First-principles data

CaF2(111), reaction Ca(NMe2)2* → Ca vacancy + Ca(NMe2)2(g) at a top Ca atom (originally bonded to 7 F), surface unit cell of 1.52 nm² / ωB97M-V//r²SCAN+rVV10 (remark: not checked against measurements; a state may be metastable) / energy change on desorption of the etch product: 5.65 eV
fluorinated monoclinic ZrO2(-111) surface at a F coverage of 18.0 nm⁻², reaction ZrI2* + 2 F* → Zr vacancy + ZrF2I2(g) at a top Zr atom (originally bonded to 6 F; already out on the surface, 6.4 Å from its lattice site), for a reconstructed variant of the surface, lateral cell area 1.33 nm² / ωB97M-V//r²SCAN+rVV10 (remark: not checked against measurements; a state may be metastable; the surface has many rebuilt forms, and lower ones may exist; the surface is metastable, as it has a lower form) / energy change on desorption of the etch product: 2.48 eV
α-AlF3(01-12), 5c site, reaction Al(tfac)* + 2 F* → Al vacancy + AlF2(tfac)(g) (tfac = trifluoroacetylacetonate) at a top Al atom (originally bonded to 5 F), surface unit cell of 1.92 nm² / r²SCAN+rVV10 (remark: not checked against measurements) / energy change on desorption of the etch product: 6.13 eV
MgCl2(10-14), reaction Mg(dmae)2* → Mg vacancy + Mg(dmae)2(g) (dmae = 2-dimethylaminoethoxide) at a top Mg atom (originally bonded to 5 Cl), surface unit cell of 1.56 nm² / HSE06-D3(BJ)//r²SCAN+rVV10 (remark: not checked against measurements) / energy change on desorption of the etch product: 4.76 eV